Simulation summary

Calculations on the (103) surface of UMn2Ge2 (I4/mmm) (ending in Mn over Ge) with r2SCAN yield a site-projected magnetic moment of the outermost Mn atoms of 3.93 μB and a site-projected magnetic moment of the outermost U atoms of 2.54 μB.
Calculations on interstitial Li in Mg3N2 (Ia-3) (in the growth that favours it most) with r²SCAN with HSE06 band edges yield a formation energy at the VBM for charge state +1 of -1.83 eV and a formation energy at the VBM for charge state 0 of 0.89 eV.